First-principles data

With HSE06, we obtain for interstitial gallium near the interface between amorphous HfO2 and the underlying amorphous In3GaZn2O8 (0.0 Å into the amorphous In3GaZn2O8 from interface 2, bonded to 4 O at charge +3, bonded to 1 Ga + 3 O at charge +1) (remark: one site in one model; one charge is only metastable; the glass itself may hold the carrier; includes a wider rearrangement of the stack; not converged with the cell's size; this method missed its lab check) a (+3/+1) charge transition level above the VBM of amorphous In3GaZn2O8 of 3.12 eV, a trap depth below the conduction band of amorphous In3GaZn2O8, +3/+1 transition of -0.86 eV, a (+3/+1) charge transition level above the VBM of amorphous HfO2 of 3.09 eV and a trap depth below the conduction band of amorphous HfO2, +3/+1 transition of 2.47 eV.